DFT results

monoclinic hafnium oxide, B_i, spin-polarized, total moment 0 μB at charge state +3 and 1 μB at charge state +2, not the lowest-energy structure but a metastable one at charge state +2 by DD-r2SCAN (remark: one charge is never the lowest (negative U); such values missed their lab check) -> E_abs for electron photoemission to the conduction band from q = +2 (vertical) 2.30 eV